Computed values

When the reaction Zr-O + HCl → Zr-Cl + H-O of one molecule with one Zr-O bond in a-ZrO2 (at one 1.94 Å bond picked for a low transition state and for a low product, with the attacked Zr bonded to 6 O, and the leaving O to 2 Zr at an angle of 150° to the bond, before the molecule comes) is calculated with r2SCAN+rVV10 (remark: a learned potential made the glass), the net Bader charge of the zirconium atom under attack is 2.65 e and the net atomic charge of the leaving O from Bader analysis is -1.24 e.